First-principles data

Q: What does r²SCAN+U give for V2Ni7O11 (Cm, No. 8) (remark: the magnetic order is undecided)?
A: The max. atomic moment is 1.66 μB, the saturation magnetic polarisation Js is 0.24 T and the lowest energy among non-FM spin configurations, referenced to FM is -66 meV per magnetic atom.